Compound, Symmetry, Case, Functional, Remark, Result
substitutional N on the O site near the interface of Al2O3 on GaN(0001), -, "1.1 Å into amorphous Al2O3 from interface 1, Ga face (0001) of GaN against Al2O3, site bonded to 2 Al + 1 Ga", HSE06, one site in one model; includes a wider rearrangement of the stack; not converged with the cell's size; its depth differs with its charge; this method missed its lab check, effective correlation energy U for defect charge q = +3 0.06 eV; effective correlation energy U for defect charge q = +2 1.01 eV
yttrium interstitial in amorphous In2O3, -, "charge state +3, averaged over the lowest-energy site in each cell", r2SCAN, this method missed its lab check; a learned potential made the glass, shortest interatomic distance from Y 2.23 Å
"amorphous SiO2 with fluorine, reconstructed", -, "one impact of a neutral 50 eV Ar atom, 30° from the surface normal, b = 1.24 Å from O (2.6 Å below top) and b = 1.90 Å from Si (4.0 Å below top), T_slab = 0 K, depth below the uppermost host atom, negative above", r2SCAN molecular dynamics, "one trajectory, not a mean; a learned potential made the glass", potential energy gained by the system at time 26.2 fs 5.22 eV; potential energy gained by the system at time 29.8 fs 7.81 eV; potential energy gained by the system at time 45 fs 6.13 eV; potential energy gained by the system at time 65.4 fs 14.12 eV; potential energy gained by the system at time 94.7 fs 13.17 eV; potential energy gained by the system at time 117.7 fs 12.05 eV
bare monoclinic HfO2(001), -, "surface Hf atom (bonded to 6 O, and to F of the adsorbate; 1.0 Å below the adsorbate-free surface's top heavy atom) beside reacted ClF3 (split into ClF (on O) and 2 × F (on Hf)), coverage 0.95 per nm²", r2SCAN on r2SCAN+rVV10 geometries, "the surface is metastable, as it has a lower form; other products may be lower", Bader effective charge of hafnium in the ground state 2.65 e; atoms-in-molecules (AIM) charge on Hf with the core vacancy present and its charge counted 2.80 e
gas-phase dissociation As(NEtMe)2(OH) → As(NEtMe)(OH) + NEtMe, -, -, PBE0-D3(BJ)//ωB97X-D3(BJ), not checked against measurements, 0 K bond dissociation energy 2.43 eV
gas-phase abstraction Pt(CH3)2(cod) + F → Pt(CH2)(CH3)(cod) + HF, -, "cod: 1,5-cyclooctadiene", ωB97X-D3(BJ), -, entropy of reaction at 298 K and 1 bar 22.7 J/(mol K); ΔZPE_rxn -10.0 kJ mol⁻¹
RhCl(PF3)2* → RhCl(PF3)* + PF3* on NH/Rh(211) (NH precoverage = 7.9 nm⁻²), -, 1.78 nm² of surface per periodic cell, harmonic transition-state theory on RPBE//rev-vdW-DF2, "the saddle has no imaginary mode on a rigid slab; may be too fast, as any rise to the separated fragments isn't counted", "log10 γ (reaction probability per gas-phase collision with the surface, no blocking by the layer, 300 °C) -5.9"
O vacancy near the interface of nitrided SiO2 on 4H-SiC(11-20), -, "0.6 Å into the amorphous SiO2 from interface 1, at a site bonded to 2 Si, Fermi level at the VBM of 4H-SiC, against O2 molecules", HSE06, one site in one model; the defect moves or rebonds away from this site; not checked against measurements, formation energy (q = -2) 13.98 eV
pristine bixbyite-type Y2O3(111), -, "surface O atom (bonded to 3 Y, and to Si of the adsorbate; 0.2 Å above the adsorbate-free surface's top heavy atom) beside reacted SiMe3Cl (split into C3H9Si (on O and Y) and Cl (on Y)), adsorbed at an areal density of 0.52/nm²", HSE06 ΔSCF on r2SCAN+rVV10 geometries, "its lab check passed, but had no case like this; other products may be lower", "O 1s core-level binding energy (CLBE, from the surface's pre-adsorption vacuum level, aligned to one measured peak) 535.63 eV; O 1s chemical shift referenced to the substrate's own O 1s line 1.88 eV"
surface reaction Mo(NH3)P(PF3)2(ads) → MoP(PF3)2(ads) + NH3(ads) on Mo/N-terminated β-Mo2N(001), -, -, harmonic transition-state theory on optB88-vdW//rev-vdW-DF2, the same calculation in rev-vdW-DF2 missed its lab check on barriers; the program warned about an electronic state, log10 of the backward rate constant in site⁻¹ s⁻¹ at 300 °C and unit coverages 5.7
protonolysis reaction In(CH3)3 + HN(CH3)2 → In(N(CH3)2)(CH3)2 + CH4 in the gas phase, -, -, ωB97X-D3(BJ), -, activation entropy at 298 K and 1 bar relative to the separated reactants on the singlet surface -179.9 J/(mol K); zero-point energy of the singlet transition state relative to the separated reactants -8.1 kJ mol⁻¹
"a-Si3N4 surface (4.3 NH2 nm⁻², 4.3 NH nm⁻²)", -, "band of the rock of NH2 bonded to Si (the lower in wavenumber of 2 such; one mode per cell) at the reacting site after the step N-H* + Hf(NMe2)4 → N-Hf(NMe2)3* + HNMe2, cell covering 1.2 square nanometres", rev-vdW-DF2, "such values missed their lab check in r2SCAN+rVV10; one small patch, and a learned potential made the glass; the product may have lower forms", harmonic vibrational frequency 835 cm⁻¹
(111) face of bare aluminum, -, "ordered monolayer of the phosphonic acid C2H7O3P (R-PO(OH)2 → RPO3H* + ½ H2, R = ethyl), 3.63 molecules/nm², 1 per cell", rev-vdW-DF2, not checked against measurements, surface work function prior to functionalisation 4.25 eV
gas-phase dissociation Co(NH2)(cod)⁺ → Co(NH2)⁺ + cod, -, "cod: 1,5-cyclooctadiene", ωB97M-V//ωB97X-D3(BJ), not checked against measurements, D(0 K) 3.25 eV
Ru2Al3, I4/mmm, "Br bound to the Ru vacancy, 4 Ru and 5 Al around Br, with one Al hop giving V_Al + Al_Ru", r2SCAN, -, q_Bader(Br) -0.58 e; bromine atomic volume V from Bader partitioning 16.6 Å^3
gaseous Sn(OH)(OiPr), -, name: hydroxo(isopropoxo)tin, G0W0@ωB97X-D3(BJ)//ωB97X-D3(BJ), not checked against measurements, "negative of the energy of occupied level 14 relative to vacuum, counted from the highest, degenerate levels grouped 19.2 eV; negative of the energy of occupied level 15 relative to vacuum, counted from the highest, degenerate levels grouped 22.5 eV; negative of the energy of occupied level 16 relative to vacuum, counted from the highest, degenerate levels grouped 24.4 eV; negative of the energy of occupied level 17 relative to vacuum, counted from the highest, degenerate levels grouped 29.8 eV"
Cu (copper), Fm-3m, "randomly distributed Mn_Cu substitutional defects, concentration of 2.9 per 100 lattice sites, magnetic moments initialized parallel, no lattice vibrations, isotropic average, spin-up and spin-down channels conducting in parallel", r2SCAN + Kubo-Greenwood on PBEsol geometries, "over 15% unsure, as the sampled cells differ; spin mixing could raise it severalfold; functionals differ widely on it; from only two cells; this functional tends to overestimate metals' moments", electrical resistivity in the T → 0 limit 0.75 μΩ-cm; ρ_res/c (c = defect concentration) 0.26 μΩ cm per % of sites
amorphous InGaZnO4, -, "O atom (bonded to 2 In and 1 Ga; 3.07 Å from the defect) at an O vacancy with one H 3.4 Å away (charge -1; as H on metal; the missing O was bonded to 3 In and 1 Ga; the metals nearest to the vacant site are Ga at 1.5 Å, Zn at 1.9 Å, Ga at 2.2 Å, Zn at 3.2 Å and Ga at 3.3 Å)", r2SCAN, "such values missed their lab check; a learned potential made the glass; metals trap two of the electrons, and in HSE06 such forms are almost never as stable as charge +1", ¹⁷O NMR quadrupolar coupling parameter C_Q -5.44 MHz; EFG asymmetry parameter η 0.58
"conversion of one Mo(C6H6)2(g) with 10 O3(g) to Mo(s), releasing 12 CO2(g) and 6 H2O(g)", -, -, rev-vdW-DF2, "this method missed its lab check, putting depositions too far uphill", electronic reaction energy ΔE_r -76.28 eV; reaction Gibbs energy at 200 °C with all gaseous species at partial pressures of 1 bar -80.56 eV; reaction Gibbs energy at 300 °C with all gaseous species at partial pressures of 1 bar -81.55 eV; reaction Gibbs energy at 400 °C with all gaseous species at partial pressures of 1 bar -82.54 eV
gaseous VCl3(NMe2), -, name: trichloro(dimethylamido)vanadium, binary-encounter-Bethe (BEB) theory on G0W0 levels//ωB97X-D3(BJ), not checked against measurements, total ionisation cross section σ_ion for 10 eV electrons 0.0380 Å²; total ionisation cross section σ_ion for 12 eV electrons 0.481 Å²; total ionisation cross section σ_ion for 15 eV electrons 3.14 Å²; total ionisation cross section σ_ion for 20 eV electrons 8.17 Å²; total ionisation cross section σ_ion for 30 eV electrons 15.2 Å²; total ionisation cross section σ_ion for 50 eV electrons 20.8 Å²
zincblende boron nitride, -, "complex of substitutional magnesium on the boron site and substitutional carbon on the nitrogen site, charge -1, C3v symmetry, atom: the defect's C, with 3 B and 1 Mg as neighbours", r2SCAN, -, maximum eigenvalue of the atom's 3×3 on-site Hessian block (all other atoms frozen) 44.5 eV/Å²; second-largest eigenvalue of the single-atom Hessian (all other atoms frozen) 43.5 eV/Å²; on-site force constant along the softest direction (all other atoms fixed) 39.2 eV/Å²
GaN (gallium nitride), -, "complex of substitutional manganese on the gallium site and substitutional arsenic on the nitrogen site, charge -1, spin 5/2, about C3v symmetry, nucleus: As with 3 Ga at 2.25 Å and 1 Mn at 2.35 Å, part of the defect, 2.35 Å from the atom with the most spin", r2SCAN on HSE06 geometries, the isotropic part lacks core polarization; in a test radical the isotropic part was over 25% off the all-electron value, ⁷⁵As isotropic hfcc 45.0 MHz; ⁷⁵As anisotropic hyperfine constant b (A∥ = a + 2b) 1.33 MHz
"hydroxylated rutile SnO2(110), with 4.7 terminal OH and 4.7 bridging OH per nm²", -, "C atom (in C4H10Ga; bonded to 2 H, C and Ga; one of 2 alike) of the adsorbed product of the step O-H* + GaEt3 → O-GaEt2* + C2H6, coverage 0.78 per nm²", PBEsol ΔSCF on r2SCAN+rVV10 geometries, "its lab check passed, but had no case like this; the product may have lower forms", "C 1s core-level binding energy (CLBE, from the surface's pre-adsorption vacuum level, aligned to one measured peak) 288.71 eV"
a shorted capacitor of wurtzite Ga0.67Sc0.33N (0001) between Ir(111) electrodes, -, "8 cation planes thick, ordered alloy with zigzag chains of the rarer cation, fcc Ir strained to fit the film, abrupt single-domain model", RPBE on r2SCAN+rVV10 geometries, the same calculation in r2SCAN+rVV10 missed its lab check; includes any change in the interface's bonding, switching-induced shift of the electron injection barrier (P away from minus toward the electrode) -0.47 eV